DFT results

Task: estimate the GGA-PBEsol result for tetragonal InGa2Al2P5 in I-4m2, tetragonal ((001) biaxial strain, ε = -3%).
Answer: min. optical phonon freq. at Γ (imag. as negative) 64.56 cm⁻¹, mean high-frequency relative permittivity 9.778 and n_avg (long-wavelength limit, mean over directions) 3.127

Q: What does PET-OMat-S (machine-learned potential) give for cubic Ca8Pt in Fm-3m, cubic?
A: The min. optical phonon freq. at Γ (imag. as negative) is 63.42 cm⁻¹.

Task: estimate the GAM result for trigonal LiGeBiS3 in P3m1, trigonal.
Answer: min. optical phonon freq. at Γ (imag. as negative) 21.60 cm⁻¹, mean high-frequency relative permittivity 9.002 and n_avg (long-wavelength limit, mean over directions) 3.000

Task: estimate the MACE-MPA-0 (machine-learned potential) result for orthorhombic Na2InGaSe4 in Amm2, orthorhombic.
Answer: min. optical phonon freq. at Γ (imag. as negative) 28.28 cm⁻¹

Task: estimate the HSE result for Hf2ScN in P63/mmc.
Answer: min. optical phonon freq. at Γ (imag. as negative) 43.92 cm⁻¹

Q: What does HISS give for Cd6SnSiNF in F-43m?
A: The min. optical phonon freq. at Γ (imag. as negative) is -89.14 cm⁻¹.

Task: estimate the MACE-MPA-0 (machine-learned potential) result for Ga2SbB2As5 in Imm2.
Answer: min. optical phonon freq. at Γ (imag. as negative) 36.01 cm⁻¹

Task: estimate the PET-OMAD-S (machine-learned potential) result for hexagonal Mo2Zn2C in P63/mmc, hexagonal.
Answer: min. optical phonon freq. at Γ (imag. as negative) -49.22 cm⁻¹